Simulation summary

Task: estimate the r2SCAN+rVV10 result for rhombohedral B₆As (0001)/4H SiC (0001)A.
Answer: separation work 4.12 J m⁻² and minimum atom–atom distance between film and substrate 2.00 angstrom

Task: estimate the r2SCAN+rVV10 result for hexagonal PbI₂ (0001) [4H polytype]/orthorhombic MgB₇ (001).
Answer: separation work 0.410 J m⁻², minimum atom–atom distance between film and substrate 2.32 angstrom and interface dipole potential step ΔV -0.146 eV

Q: What does r2SCAN+rVV10 give for TiO₂ (101) [I4₁/amd]/tetragonal Cu₂ZnGeS₄ (110), lattice match 2?
A: The separation work is 0.562 J m⁻², the minimum atom–atom distance between film and substrate is 1.92 angstrom and the interface dipole potential step ΔV is -0.0164 eV.

Q: What does r2SCAN+rVV10 give for monoclinic YTaO₄ (001)/cubic GaP (110)?
A: The separation work is 0.756 J m⁻², the minimum atom–atom distance between film and substrate is 1.92 angstrom and the interface dipole potential step ΔV is -0.656 eV.

Task: estimate the r2SCAN+rVV10 result for hexagonal Tm (10-10)/rock-salt KF (100) (remark: this method failed a lab check: work of separation).
Answer: separation work 0.505 J m⁻²

Task: estimate the r2SCAN+rVV10 result for hexagonal Sr (0001)/fcc Co (111).
Answer: separation work 2.36 J m⁻², minimum atom–atom distance between film and substrate 2.95 angstrom and contact potential difference Φ(Sr) − Φ(Co) -2.40 eV

Task: estimate the r2SCAN+rVV10 result for cubic BaO (100)/trigonal Sm₂O₂S (01-11).
Answer: separation work 0.830 J m⁻², minimum atom–atom distance between film and substrate 2.32 angstrom and interface dipole potential step ΔV -2.31 eV

Q: What does r2SCAN+rVV10 give for P63mc ZnO(11-20) on F-43m CuCl(110)?
A: The separation work is 0.581 J m⁻², the minimum atom–atom distance between film and substrate is 1.89 angstrom and the interface dipole potential step ΔV is -0.260 eV.